PBE0-D3(BJ)//ωB97X-D3(BJ) run on gas-phase ion-pair formation e⁻ + C2F5CH=CH2 → CF3CF2CHCH⁺ (rearranged) + H⁻ + e⁻, parent molecule: 3,3,4,4,4-pentafluoro-1-butene (remark: not checked against measurements) finished: thermochemical threshold energy at 0 K = 12.46 eV
CCSD(T)//ωB97X-D3(BJ) run on SeH⁺ + NH2 + 2e⁻ channel in electron ionization of gas-phase SeH(NH2) (remark: not checked against measurements) finished: thermochemical threshold energy at 0 K = 12.07 eV
PBE0-D3(BJ)//ωB97X-D3(BJ) run on polar dissociation of an isolated Ge(SiCl3)Cl3 molecule to Ge(SiCl3)Cl2⁺ and Cl⁻ by electron impact (remark: not checked against measurements) finished: thermochemical threshold energy at 0 K = 8.02 eV
PBE0-D3(BJ)//ωB97X-D3(BJ) run on gas-phase ion-pair formation e⁻ + SeH(OtBu) → SeH⁻ + OtBu⁺ (rearranged) + e⁻ (remark: not checked against measurements) finished: thermochemical threshold energy at 0 K = 5.93 eV
CCSD(T)//ωB97X-D3(BJ) run on gas-phase CO⁺ formation via e⁻ + Co(CO)(NO) → Co(NO) + CO⁺ + 2e⁻ (remark: not checked against measurements; some of this molecule's thresholds have a large triples correction; a ground state's spin is unsure; lacks the spin-orbit correction) finished: thermochemical threshold energy at 0 K = 16.12 eV
PBE0-D3(BJ)//ωB97X-D3(BJ) run on gas-phase dissociative ionization e⁻ + TaCl2(OMe) → TaCl(OMe) + Cl⁺ + 2 e⁻ (remark: not checked against measurements; a ground state's spin is unsure) finished: thermochemical threshold energy at 0 K = 17.72 eV
r²SCAN-D4//ωB97X-D3(BJ) run on dissociative electron attachment to gas-phase TiI2 yielding I⁻ and TiI (remark: not checked against measurements) finished: thermochemical threshold energy at 0 K = 0.56 eV
r²SCAN-D4//ωB97X-D3(BJ) run on gas-phase electron-impact dissociative ionization FeI2 + e⁻ → I⁺ + FeI + 2e⁻ (remark: not checked against measurements; includes a large, rough spin-orbit shift; a ground state's spin is unsure) finished: thermochemical threshold energy at 0 K = 13.82 eV
r²SCAN-D4//ωB97X-D3(BJ) run on gas-phase dissociative electron attachment e⁻ + LaCp → La + Cp⁻ (remark: not checked against measurements; a ground state's spin is unsure; an atom's spin-orbit lowering may be too small) finished: thermochemical threshold energy at 0 K = 2.29 eV
ωB97M-V//ωB97X-D3(BJ) run on the gas-phase dissociative electron attachment e⁻ + RuO2I2 → RuO2I⁻ + I (remark: not checked against measurements; unsure, as CCSD(T) disagrees) finished: thermochemical threshold energy at 0 K = -2.20 eV
B2GP-PLYP-D3(BJ)//ωB97X-D3(BJ) run on the gas-phase dissociative electron attachment e⁻ + WClBr → WCl + Br⁻ (remark: not checked against measurements; a ground state's spin is unsure) finished: thermochemical threshold energy at 0 K = 0.78 eV
r²SCAN-D4//ωB97X-D3(BJ) run on dissociative electron attachment to gas-phase TiCl3 yielding Cl⁻ and TiCl2 (remark: not checked against measurements) finished: thermochemical threshold energy at 0 K = 1.13 eV